Simulation summary

V₂ZrS₄Se₂ (P3̄m1, No. 164), (0001) in-plane biaxial strain of -1.5% by rVV10 -> ε_zz (z normal to the (0001) plane) 1.041 %
Re₄S₄Te₃Se (R3m, No. 160), (0001) in-plane biaxial strain of +1% by DFT-r2SCAN -> ε_zz (z normal to the (0001) plane) -0.575 %